{"compound": "intermetallic Sc2IrCu", "space_group": "Fm-3m", "method": "r2SCAN", "density of states within about 0.2 eV of the Fermi energy [states/eV per atom]": 0.554, "mean Fermi speed [10⁵ m/s]": 5.175}
{"compound": "intermetallic WCoPt", "space_group": "Imm2", "system": "+2% strain along [010], no Poisson relaxation", "method": "PBEsol", "density of states within about 0.2 eV of the Fermi energy [states/eV per atom]": 0.825, "mean Fermi speed [10⁵ m/s]": 3.870, "energy relative to the unstrained structure [meV atom⁻¹]": 6.820, "longitudinal stress in uniaxial tension (+) or compression (−) [GPa]": 7.960}